Computed values

Formula; Case; Theory; Remark; Energy separation from the monolayer WS2 VBM up to the (+1/0) transition level [eV]; Energy separation from the monolayer WS2 VBM up to the (0/-1) transition level [eV]
O dangling bond (backed by two Hf) near the interface of amorphous HfO2 on monolayer WS2; 1.5 Å into the a-HfO2 from interface 2; HISS; "one site in one model; a metastable level in HSE06; the same calculation in HSE06 missed its lab check"; 0.17; 0.19